DFT results

Formula	Space group	Case	Theory	Computed band gap [eV]
Ni4ZrP2(001) slab	P4_2/mnm, tetragonal	t_film = 8.9 Å	r2SCAN+rVV10	0.0